Computed values

Crystal & Symmetry & Functional & Result \\
\hline
monoclinic AmO$_6$Sr$_2$U & P2$_1$/c & r2SCAN+U & cell volume per atom 15.9 Å³/atom \\
tetragonal BCaFe & P4/nmm & r2SCAN+rVV10 & N(E$_F$) 0.56 per eV per atom \\